- Pd3Ni in C2/c, (001) surface, 4.4 Å film: DFT-PBEsol total magnetic moment per atom 0.49 μB per atom
- B2 ScAg in Pm-3m, (110) surface, 9.6 Å film: r²SCAN+rVV10 (remark: doubtful: it includes the strain energy of another functional's geometry) E_surf 1.43 J/m²
- Cd2Al4Se3S5 in Cm: DFT (LDA) atomic volume 20.0 Å³/atom
- TaMn2 in P63/mmc, Mg atom occupying a Mn lattice site (MgMn) (site 1 of 2), 1 out of 24: DFT-PBEsol density of states within about 0.4 eV of the Fermi energy 1.309 states/eV per atom, spin polarisation near the Fermi level 2.16 %, cell spin magnetic moment 6.928 μ_B, largest local magnetic moment (spin contribution) 0.637 μ_B
- calcite-type chromium(III) borate, neutral missing Cr atom (VCr), supercell of 40 atoms: DFT-PBEsol cell spin magnetic moment 18 μ_B, largest local magnetic moment (spin contribution) 2.712 μ_B
- ordered Mg0.5Zn0.5O in P3m1, neutral Mg on the Zn site (MgZn) (site 2 of 4), supercell of 48 atoms: HSE06@PBE calculated max. energy gap near E_F 3.340 eV, calculated E_LUMO − E_HOMO 3.340 eV; vs experiment: Mg0.5Zn0.5O (alloy): band gap 4.5 eV (film, metastable solid solution)
- cubic scandium trifluoride: DFT (r2SCAN) unit-cell parameter a 4.042 Å; vs experiment: a = 4.01 Å (cubic, A-site-vacant perovskite)
- YAlScGaN4 in Cm: DFT-PBEsol polycrystalline transverse sound velocity 3.809 km s⁻¹, Debye temperature (elastic) 555.2 K, m_h* (harmonic average over directions) 0.410 m_0
- MgCd3Te4 in R3m, In substituting for Cd (site 2 of 3), 1 in 12: PET-OMat-S (machine-learned potential) substitution energy 0.50 eV
- WMoSe3Te in P3m1, Ta atom occupying a W lattice site (TaW), 1 out of 4: DFT-PBE (remark: doubtful: the moment doesn't fit the electron count, so bands are partly filled on this k-mesh) calculated max. energy gap near E_F 0.276 eV, calculated E_LUMO − E_HOMO 0.000 eV
- GeSc2Se2Te2(100) slab in Imm2, 8.3 Å thick: DFT (LDA) E_surf 0.40 J/m²
- ThCr2Si2-type BaPd2As2: PW91 (remark: doubtful: it includes the strain energy of another functional's geometry) ΔH_f -0.80 eV/atom
- GaAl5N6, film, in (10-10) orientation,, film thickness ca. 9 Å, Miller–Bravais indices {11-20} in the underlying hexagonal lattice: rSCAN ionization potential (IP) 6.14 eV
- In3AlP3Sb in R3m, neutral missing Al atom (VAl), 32-atom supercell, elemental reference states: DFT (r2SCAN) (remark: doubtful) energy of formation 3.74 eV
- MgFeF4 in Cmmm, (100) surface, 10.0 Å film: DFT-PBEsol work function 5.25 eV
- ordered ZnS0.5Se0.5(11-20) slab in R3m, 7.8 Å thick: hybrid DFT (HSE06) ionization potential (IP) 6.52 eV